At the HSE06 level, a cobalt-on-zirconium substitution in HfZrO<sub>4</sub> (P-1) (alloy with ordered site occupancies) shows a closest cobalt–oxygen distance, charge state +1 of 1.73 Å, an off-center displacement of Co (charge state +1) of 0.40 Å, a closest cobalt–oxygen distance, charge state 0 of 1.94 Å, an off-center displacement of Co (charge state 0) of 0.11 Å, a closest cobalt–oxygen distance, charge state -1 of 1.90 Å and an off-center displacement of Co (charge state -1) of 0.16 Å.